| formula | case | theory | remark | result |
|---|---|---|---|---|
| aminated (001) surface of monoclinic HfO<sub>2</sub> with 3.8 bridging NH<sub>2</sub> and 3.8 bridging OH groups per nm² | O atom (in C7H5CoO2; bonded to C, and to Hf of the surface) of reacted CoCp(CO)2 (turned into C7H7CoNO2 (with NH2 from the slab, on Hf)), surface coverage 0.95 nm⁻² | PBEsol ΔSCF on r2SCAN+rVV10 geometries | its lab check passed, but had no case like this; the surface is metastable, as it has a lower form; other products may be lower | O 1s binding energy (referenced to the vacuum level of the adsorbate-free surface, calibrated to one measured line) 537.11 eV; O 1s BE shift from the substrate signal 2.30 eV |
| α-quartz-type SiO<sub>2</sub>(10-10) with a vicinal silanol density of 7.6 per nm² | surface O atom (bonded to H and Si, and to Al of the adsorbate; donating an H bond to O; level with the adsorbate-free surface's top heavy atom) beside intact adsorbed AlMe2Cl, surface coverage 0.76 nm⁻² | r2SCAN ΔSCF on r2SCAN+rVV10 geometries | its lab check passed, but had no case like this | O 1s binding energy (referenced to the vacuum level of the adsorbate-free surface, calibrated to one measured line) 539.12 eV; O 1s BE shift from the substrate signal 1.00 eV; O 1s CLS in the initial-state approximation, relative to the substrate peak 0.86 eV; O 1s core-level shift from the substrate line (final-state part only) 0.14 eV |
| amorphous Al<sub>2</sub>O<sub>3</sub> with a surface OH density of 7.2 nm⁻² | O atom (bonded to H and P; accepting an H bond from O, donating an H bond to O) of intact adsorbed BuPO3H2, surface coverage 0.45 nm⁻² | r2SCAN ΔSCF on r2SCAN+rVV10 geometries | its lab check passed, but had no case like this; one small patch, and a learned potential made the glass; the surface is metastable, as it has a lower form | O 1s binding energy (referenced to the vacuum level of the adsorbate-free surface, calibrated to one measured line) 538.42 eV; O 1s BE shift from the substrate signal 2.39 eV; O 1s CLS in the initial-state approximation, relative to the substrate peak 1.77 eV; O 1s core-level shift from the substrate line (final-state part only) 0.62 eV |
| OH-terminated m-ZrO<sub>2</sub>(-111) (4.5 bridging OH nm⁻²) | O atom (bonded to N, and to Zr of the surface) of intact adsorbed N2O, surface coverage 0.75 nm⁻² | HSE06 ΔSCF on r2SCAN+rVV10 geometries | its lab check passed, but had no case like this; less sure, as electrons probably drifted into a level that the hole pulls down | O 1s binding energy (referenced to the vacuum level of the adsorbate-free surface, calibrated to one measured line) 540.51 eV; O 1s BE shift from the substrate signal 5.88 eV |